Calculated properties

tetragonal BaNa2HfSe4 [No. 121] was studied in HSE06, where its volume equals 30.3 Å³ per atom.
Zr3TiIn2C2 [P3m1] was studied in PBEsol+DMFT, where its largest long-lived d-shell local moment in the paramagnetic state equals 0.041 μ_B, its largest instantaneous d-electron local moment equals 1.548 μ_B and its ratio of the quasiparticle effective mass to the band mass equals 1.034.
monoclinic Cu2MnSiS3Se [No. 8] was studied in PBEsol, where its magnetic moment per atom equals 0.62 μB per atom.
Within SevenNet-0+D3(BJ) (machine-learned potential), Al3InS4F4 [P3m1] is found to have a volume of 21.0 Å³ per atom.
Within r2SCAN, orthorhombic Ag2CdSiSe4 [No. 31] is found to have a density of 5.437 g/cc, an average nearest-neighbor distance ⟨dNN⟩ of 2.412 Å, a lattice constant a of 8.076 Å, a cell length b of 7.340 Å, a lattice constant c of 6.926 Å and an average nearest-neighbor distance at the 4-coordinate Ag site of 2.653 Å.
Ba2Pd2SeS3 [C2] was studied in HSE06, where its volume equals 26.6 Å³ per atom.
hexagonal Zr3PdNiCuAl3 [No. 174] was studied in EAM (force field) (remark: doubtful: it relaxed to a cell whose proportions differ from the given one's by over 8%), where its K0 equals 118 GPa.
Within PBEsol+DMFT, trigonal Ta2TiGe3C6 [No. 156] is found to have a largest long-lived d-shell local moment in the paramagnetic state of 0.060 μ_B, a largest instantaneous d-electron local moment of 1.457 μ_B and a ratio of the quasiparticle effective mass to the band mass of 1.020.